MgZn5CdO7 (Cm) | DFT (PBEsol) | harmonic average of the effective mass of holes over crystal directions 0.448 m_0 | Hill-averaged shear modulus G_H 36.26 GPa | Young's modulus (Voigt–Reuss–Hill average) 99.75 GPa | Γ-point frequency of the computational cell's topmost phonon branch 576.9 cm⁻¹ | ΔE_mix vs. Imm2 MgZn6O7 and Imm2 MgCd6O7 6.797 meV/atom | Poisson's ratio ν_H in the Hill approximation 0.376
PbHg4Se2Te3 (I-4m2) | r2SCAN meta-GGA | average volume per atom 35.2 Å^3/atom
Ag3NbSe3Te (R3m) | DFT (PBEsol) | second-order elastic constant C13 19.22 GPa | second-order elastic constant C33 32.60 GPa | second-order elastic constant C44 16.39 GPa | Poisson's ratio ν_H in the Hill approximation 0.290 | longitudinal wave velocity of the polycrystalline aggregate 2.737 km/s | v_t (polycrystal) 1.490 km/s
Cd4Hg2STe5 (P3m1), ε_biax = -2% in the (0001) plane | HSE06 hybrid DFT | calculated band gap 0.33 eV
BaLaO (P4/nmm) | DFT (PBEsol) (remark: doubtful: it relaxed to a cell whose proportions differ from the given one's by over 8%) | second-order elastic constant C33 13.98 GPa | second-order elastic constant C44 5.36 GPa | Poisson's ratio ν_H in the Hill approximation 0.214 | longitudinal wave velocity of the polycrystalline aggregate 2.540 km/s | v_t (polycrystal) 1.532 km/s | θ_D from the mean sound velocity 151.9 K
InAlAsP (P-4m2) | r2SCAN meta-GGA (remark: doubtful) | κ_L along the c axis at 300 K 15.86 W m⁻¹ K⁻¹
CdY2Ag (P4/mmm), ε_biax = +1.2% in the (001) plane | optB86b-vdW | average volume per atom 24.6 Å^3/atom
YVS4 (I41/a) | PBE0-1/3+SOC | average volume per atom 21.4 Å^3/atom
MnNi5 (Cmmm) | r2SCAN meta-GGA | average volume per atom 11.0 Å^3/atom
hexagonal antiperovskite Ba3NSb (P63/mmc) | DFT (PBEsol) | ΔE_f -0.94 eV/atom
Ba2ZrGeO6 (Fm-3m), on the lattice of Ba2ZrSnO6 | PBE0-1/3 | calculated minimum direct energy gap 6.145 eV
HgCd3ZnTe5 (R3m) | SOGGA | average volume per atom 32.6 Å^3/atom
AgCs2GaF6 (P-3m1), on the lattice of AgTl2GaF6 | r2SCAN meta-GGA (remark: without LO-TO splitting) | highest optical phonon frequency at Γ 505 cm⁻¹
LaY2Ga (Pmm2) | r2SCAN meta-GGA (remark: doubtful: it relaxed to a cell whose proportions differ from the given one's by over 8%) | ΔE_f -0.24 eV/atom
Mn2PdGe (P4/mmm) | PBEsol+DMFT | max. long-lived d moment (PM state) 3.575 μB | largest instantaneous d-shell moment m_inst 3.718 μB
HfCu4Al3 (P4/mmm) | r2SCAN meta-GGA | average volume per atom 13.9 Å^3/atom